First-principles data

With r2SCAN meta-GGA, we obtain for Cs<sub>2</sub>TeO<sub>2</sub>F<sub>4</sub> in C2/m an electrons per atom (filled shells, Cs 5p) of 6.0, a band centre from the valence band top (filled shells, Cs 5p) of -5.74 eV, an electrons per atom (filled shells, Te 5s) of 0.7, a band centre from the valence band top (filled shells, Te 5s) of -9.10 eV, an electrons per atom (filled shells, Te 5p) of 1.2 and a band centre from the valence band top (filled shells, Te 5p) of -5.32 eV.
Calculations on Rb2Ag2BaCl6 in C2/m with r2SCAN+rVV10 yield an electrons per atom (filled shells, Cl 3p) of 5.7 and a band centre from the valence band top (filled shells, Cl 3p) of -1.98 eV.
With r2SCAN meta-GGA, we obtain for Sn<sub>4</sub>Rh<sub>2</sub>Sm in Pnma an electrons per atom (filled shells, Sn 5p) of 2.5 and a band centre from the Fermi level (filled shells, Sn 5p) of -3.54 eV.
With r2SCAN+rVV10, we obtain for C<sub>2</sub>H<sub>5</sub>N<sub>5</sub> in P3<sub>1</sub> an electrons per atom (filled shells, C 2p) of 2.6, a band centre from the valence band top (filled shells, C 2p) of -4.77 eV, an electrons per atom (filled shells, H 1s) of 0.5, a band centre from the valence band top (filled shells, H 1s) of -5.56 eV, an electrons per atom (filled shells, N 2p) of 3.4 and a band centre from the valence band top (filled shells, N 2p) of -3.63 eV.
Calculations on Sr2YPtO6 in Fm-3m with r2SCAN meta-GGA yield an electrons per atom (filled shells, Y 4d) of 1.4, a band centre from the Fermi level (filled shells, Y 4d) of -3.25 eV, an electrons per atom (filled shells, Pt 5d) of 7.2, a band centre from the Fermi level (filled shells, Pt 5d) of -4.59 eV, an electrons per atom (filled shells, O 2p) of 5.0 and a band centre from the Fermi level (filled shells, O 2p) of -2.72 eV.
With r2SCAN meta-GGA, we obtain for Ga<sub>2</sub>Pt<sub>2</sub>TiCa in P-3m1 an electrons per atom (filled shells, Ga 4p) of 2.6 and a band centre from the Fermi level (filled shells, Ga 4p) of -2.88 eV.
Calculations on terbium orthoarsenate in I4<sub>1</sub>/amd with r2SCAN meta-GGA yield an electrons per atom (filled shells, Tb 5d) of 1.1, a band centre from the valence band top (filled shells, Tb 5d) of -2.70 eV, an electrons per atom (filled shells, As 4s) of 0.5, a band centre from the valence band top (filled shells, As 4s) of -7.83 eV, an electrons per atom (filled shells, As 4p) of 1.2 and a band centre from the valence band top (filled shells, As 4p) of -4.34 eV.
With r2SCAN meta-GGA, we obtain for NiSrSi in Pnma an electrons per atom (filled shells, Ni 3d) of 9.0, a band centre from the Fermi level (filled shells, Ni 3d) of -2.15 eV, an electrons per atom (filled shells, Si 3p) of 3.6 and a band centre from the Fermi level (filled shells, Si 3p) of -2.54 eV.
Calculations on Pd<sub>4</sub>La<sub>2</sub>As<sub>3</sub>Te in P-4m2 with r2SCAN meta-GGA yield an electrons per atom (filled shells, As 4s) of 1.6, a band centre from the Fermi level (filled shells, As 4s) of -11.48 eV, an electrons per atom (filled shells, As 4p) of 3.6, a band centre from the Fermi level (filled shells, As 4p) of -3.72 eV, an electrons per atom (filled shells, Te 5s) of 1.7 and a band centre from the Fermi level (filled shells, Te 5s) of -12.52 eV.
Calculations on VScLiF<sub>6</sub> in P4<sub>2</sub>nm with r2SCAN+U yield an electrons per atom (filled shells, Sc 3d) of 1.0, a band centre from the valence band top (filled shells, Sc 3d) of -7.08 eV, an electrons per atom (filled shells, V 3d) of 3.4, a band centre from the valence band top (filled shells, V 3d) of -0.79 eV, an electrons per atom (filled shells, F 2p) of 5.6 and a band centre from the valence band top (filled shells, F 2p) of -6.39 eV.
With r2SCAN meta-GGA, we obtain for Nb<sub>2</sub>Ta<sub>3</sub>B<sub>6</sub> in Cmmm an electrons per atom (filled shells, Ta 5d) of 3.9, a band centre from the Fermi level (filled shells, Ta 5d) of -3.97 eV, an electrons per atom (filled shells, Nb 4d) of 4.1, a band centre from the Fermi level (filled shells, Nb 4d) of -3.34 eV, an electrons per atom (filled shells, B 2p) of 2.5 and a band centre from the Fermi level (filled shells, B 2p) of -5.35 eV.
Calculations on Al<sub>4</sub>PdBa<sub>2</sub>Si<sub>3</sub> in P-4m2 with r2SCAN meta-GGA yield an electrons per atom (filled shells, Si 3p) of 3.2 and a band centre from the Fermi level (filled shells, Si 3p) of -3.49 eV.
Calculations on RhLa<sub>2</sub>Ge<sub>2</sub> in C2/m with r2SCAN meta-GGA yield an electrons per atom (filled shells, Ge 4s) of 1.4, a band centre from the Fermi level (filled shells, Ge 4s) of -8.39 eV, an electrons per atom (filled shells, Ge 4p) of 2.8 and a band centre from the Fermi level (filled shells, Ge 4p) of -2.36 eV.
Calculations on Ga<sub>2</sub>Cu<sub>9</sub>La<sub>3</sub> in Immm with r2SCAN meta-GGA yield an electrons per atom (filled shells, La 5d) of 2.5, a band centre from the Fermi level (filled shells, La 5d) of -2.52 eV, an electrons per atom (filled shells, La 4f) of 0.2, a band centre from the Fermi level (filled shells, La 4f) of -1.91 eV, an electrons per atom (filled shells, Cu 3d) of 9.7 and a band centre from the Fermi level (filled shells, Cu 3d) of -3.13 eV.
Calculations on Au<sub>2</sub>IrSc in P4/mmm with r2SCAN meta-GGA yield an electrons per atom (filled shells, Sc 3d) of 1.9, a band centre from the Fermi level (filled shells, Sc 3d) of -3.33 eV, an electrons per atom (filled shells, Ir 5d) of 8.3, a band centre from the Fermi level (filled shells, Ir 5d) of -2.46 eV, an electrons per atom (filled shells, Au 5d) of 9.6 and a band centre from the Fermi level (filled shells, Au 5d) of -5.33 eV.
Calculations on Ga<sub>8</sub>InZn<sub>2</sub> in Cm with r2SCAN meta-GGA yield an electrons per atom (filled shells, Zn 3d) of 9.9, a band centre from the Fermi level (filled shells, Zn 3d) of -7.91 eV, an electrons per atom (filled shells, In 5s) of 1.3, a band centre from the Fermi level (filled shells, In 5s) of -4.56 eV, an electrons per atom (filled shells, In 5p) of 1.6 and a band centre from the Fermi level (filled shells, In 5p) of -3.93 eV.
Calculations on NaEuAsS4 in Ama2 with r2SCAN meta-GGA yield an electrons per atom (filled shells, S 3p) of 4.6 and a band centre from the valence band top (filled shells, S 3p) of -3.73 eV.
With r2SCAN+U, we obtain for OsMn<sub>2</sub>BiO<sub>8</sub> in Cmmm an electrons per atom (filled shells, Bi 6s) of 1.3, a band centre from the Fermi level (filled shells, Bi 6s) of -9.56 eV, an electrons per atom (filled shells, Bi 6p) of 1.1, a band centre from the Fermi level (filled shells, Bi 6p) of -5.72 eV, an electrons per atom (filled shells, Mn 3d) of 4.9 and a band centre from the Fermi level (filled shells, Mn 3d) of -4.25 eV.
With r2SCAN meta-GGA, we obtain for Pd4Pt7Sb in C2/m an electrons per atom (filled shells, Pd 4d) of 9.3, a band centre from the Fermi level (filled shells, Pd 4d) of -2.81 eV, an electrons per atom (filled shells, Pt 5d) of 9.0, a band centre from the Fermi level (filled shells, Pt 5d) of -3.23 eV, an electrons per atom (filled shells, Sb 5s) of 1.5 and a band centre from the Fermi level (filled shells, Sb 5s) of -10.73 eV.
Calculations on ScBa<sub>2</sub>GeO<sub>6</sub> in Fm-3m with r2SCAN meta-GGA yield an electrons per atom (filled shells, Ba 5p) of 5.9, a band centre from the Fermi level (filled shells, Ba 5p) of -10.00 eV, an electrons per atom (filled shells, Sc 3d) of 1.3, a band centre from the Fermi level (filled shells, Sc 3d) of -2.37 eV, an electrons per atom (filled shells, Ge 4s) of 0.6 and a band centre from the Fermi level (filled shells, Ge 4s) of -6.92 eV.
With r2SCAN meta-GGA, we obtain for NbSb<sub>3</sub>O<sub>8</sub> in Pc an electrons per atom (filled shells, O 2p) of 5.0 and a band centre from the valence band top (filled shells, O 2p) of -3.01 eV.
With r2SCAN meta-GGA, we obtain for Al<sub>3</sub>Ac<sub>2</sub>Si in Pmm2 an electrons per atom (filled shells, Ac 6d) of 2.2, a band centre from the Fermi level (filled shells, Ac 6d) of -1.99 eV, an electrons per atom (filled shells, Ac 5f) of 0.3, a band centre from the Fermi level (filled shells, Ac 5f) of -2.90 eV, an electrons per atom (filled shells, Al 3p) of 2.2 and a band centre from the Fermi level (filled shells, Al 3p) of -2.55 eV.
With r2SCAN+U, we obtain for Na<sub>3</sub>VAsO<sub>7</sub>C in P2<sub>1</sub>/m an electrons per atom (filled shells, As 4p) of 1.2, a band centre from the valence band top (filled shells, As 4p) of -7.42 eV, an electrons per atom (filled shells, O 2p) of 5.0 and a band centre from the valence band top (filled shells, O 2p) of -5.46 eV.
Calculations on ZnIr<sub>4</sub>Ti<sub>5</sub> in P4/mmm with r2SCAN meta-GGA yield an electrons per atom (filled shells, Ti 3d) of 2.9, a band centre from the Fermi level (filled shells, Ti 3d) of -2.83 eV, an electrons per atom (filled shells, Ir 5d) of 8.0, a band centre from the Fermi level (filled shells, Ir 5d) of -3.86 eV, an electrons per atom (filled shells, Zn 3d) of 9.9 and a band centre from the Fermi level (filled shells, Zn 3d) of -7.59 eV.